Simulation summary

Calculations on La4SSe5 (Immm) with AM05 yield a computed band gap of 0.50 eV. Calculations on C20H17ClN2O4 (P1) with evGW0@PBEsol yield a computed band gap of 5.75 eV. Calculations on SrNiCuAu (Pm) with HSE06 yield a computed band gap of 0.00 eV. With PBEsol, we obtain for Pb5S2Se2Te (C2/m) a computed band gap of 0.19 eV. Calculations on Cs2H2SSe (P-1) (pressurized to 1.5 GPa) with revPBE0 yield a computed band gap of 4.77 eV. With r²SCAN+SOC, we obtain for Sr2PtLi (R3m) a computed band gap of 0.00 eV. Calculations on TaAg (P4/nmm) with WC yield a computed band gap of 0.00 eV. With r2SCAN, we obtain for VMoN2 (P-6m2) a computed band gap of 0.00 eV. With r2SCAN, we obtain for GdInS2 (R-3m) a computed band gap of 1.17 eV. Calculations on MoCu3 (Fm-3m) with r2SCAN yield a computed band gap of 0.00 eV. With GW (G0W0 from r²SCAN), we obtain for BeCdGeO4 (I-4) a computed band gap of 4.78 eV. Calculations on C2N2S3 (Pnma) (at 4 GPa) with evGW0@r²SCAN yield a computed band gap of 4.62 eV. With HSE06+D3(BJ), we obtain for C9H6FeO8 (P-1) (at 1.5 GPa) a computed band gap of 3.69 eV. Calculations on gamma-La (pressurized to 2 GPa) with PBEsol yield a computed band gap of 0.00 eV. Experimentally, La (γ, Im-3m) at ambient pressure has a band gap of 0 eV (metallic, no gap). Calculations on C34H20F4O2 (P-1) (pressurized to 6 GPa) with r²SCAN+D3(BJ) yield a computed band gap of 0.99 eV. With HSE06, we obtain for Ba3CaTe2Se2 (Ima2) a computed band gap of 2.40 eV. Calculations on Ti2SiPTe2 (P-4m2) with HSEsol yield a computed band gap of 0.00 eV. Calculations on Ba3HfZr2Sb6 (C2/m) with r2SCAN yield a computed band gap of 0.00 eV. With PBEsol, we obtain for BiIn2FeO6 (R3) (remark: not the ground state; doubtful: two programs disagree under PBEsol) a computed band gap of 0.48 eV. Calculations on CrPt3 (I4/mmm) with mBEEF yield a computed band gap of 0.00 eV. Calculations on MgCdPd4Ga2 (P4/mmm) with HSE06 yield a computed band gap of 0.00 eV. Calculations on C6H16CoN10O8 (P-1) (+3.6% biaxial strain in the (001) plane, other dimensions held) with r²SCAN0 yield a computed band gap of 6.43 eV. With PBEsol, we obtain for MnCoZn2 (I4/mmm) (pressurized to 9 GPa) a computed band gap of 0.00 eV. With HSE06, we obtain for BaCaCuZn4Ge3 (P-4m2) (+1.5% biaxial strain in the (001) plane) a computed band gap of 0.00 eV. Calculations on Ca2Nb2O7 (C2/m) with HSE06 yield a computed band gap of 5.70 eV. Experimentally, Ca2Nb2O7 (phase not stated) has a band gap of 4.3 eV (powder). With HSE06, we obtain for SrMg2Ti2O7 (Cm) (Cm-ordered, unlike-pair fraction 50%) a computed band gap of 2.55 eV. Calculations on MgZn2Te3 (Imm2) with DD-RSH-CAM yield a computed band gap of 2.69 eV. Calculations on Cd2InSbO6 (R3) with TASK yield a computed band gap of 2.24 eV. With HSE06, we obtain for MoS3 (Pnma) a computed band gap of 1.37 eV. With evGW0@r²SCAN, we obtain for Ga4TaNb3O16 (C2) a computed band gap of 5.17 eV. Calculations on B3AlNP3 (Amm2) with LDA yield a computed band gap of 0.33 eV. With M08-HX, we obtain for Rb4Te3Se (Pm) (+3% isotropic strain within the (001) plane) a computed band gap of 3.93 eV.